First-principles data

Crystal; Symmetry; Functional; Calculated band gap [eV]
RbCaIrH6; F-43m; DFT-LDA; 2.90